DFT results

quartz (SiO₂) [P3₂21, trigonal], sulfur-tin pair (S_O–Sn_Si), charge +3, spin 1/2, about C1 symmetry, nucleus: O with 1 S at 1.55 Å and 1 Si at 1.74 Å, 1.55 Å from the atom with the most spin | PBEsol on HSE06 geometries | isotropic ¹⁷O hyperfine coupling a -9.04 MHz | axial ¹⁷O hyperfine coupling b (A∥ = a + 2b) -26.5 MHz | quadrupole coupling eQVzz/h of ¹⁷O -7.91 MHz | net spin on the atom (in its Voronoi cell) 0.151 electrons
reaction MoOCl₄* → MoOCl₃* + Cl* on Si-terminated Mo₃Si(110) precovered with 7.4 Cl per nm², surface cell area 1.35 nm² | harmonic transition-state theory on rev-vdW-DF2 (remark: this method missed its lab check on clean surfaces' barriers; the layer rearranges into a higher form than its reference, and a lower one may exist; only an estimate, as no saddle converged; may be too fast, as any rise to the separated fragments isn't counted) | log10 of the forward rate constant in s⁻¹ (200 °C) -2.0 | log10 of the forward rate constant in s⁻¹ (300 °C) 0.2 | log10 of the forward rate constant in s⁻¹ (400 °C) 1.8